Calculated properties

formula	symmetry	theory	result
NaKRbSb	P63mc	PET-OMAD-S (machine-learned potential)	Hill shear modulus 8.63 GPa; Hill-averaged Young's modulus 21.40 GPa; elastic stiffness constant C11 28.79 GPa; elastic stiffness constant C12 8.83 GPa; elastic stiffness constant C13 6.81 GPa; elastic stiffness constant C33 22.14 GPa
half-Heusler IrTiSb	-	PET-OMAD-S (machine-learned potential)	Hill shear modulus 45.04 GPa; Hill-averaged Young's modulus 124.6 GPa; elastic stiffness constant C11 228.4 GPa; elastic stiffness constant C12 152.6 GPa; elastic stiffness constant C44 50.54 GPa; Hill-averaged Poisson ratio 0.383
Al2InNAs2	P3m1	PET-OMat-S (machine-learned potential)	Hill shear modulus 38.95 GPa; Hill-averaged Young's modulus 99.64 GPa; elastic stiffness constant C11 135.0 GPa; elastic stiffness constant C12 47.10 GPa; elastic stiffness constant C13 38.30 GPa; elastic stiffness constant C33 159.6 GPa
CaHgF4	P4/mmm	PBEsol	Hill shear modulus 25.13 GPa; Hill-averaged Young's modulus 69.19 GPa; maximum phonon frequency at Γ (simulation cell) 377.4 cm-1; excess enthalpy over a mechanical mixture of Fm-3m CaF2 and Fm-3m HgF2 1.600 meV atom⁻¹; Hill-averaged Poisson ratio 0.377; longitudinal wave speed cL in a polycrystal 4.469 km s⁻¹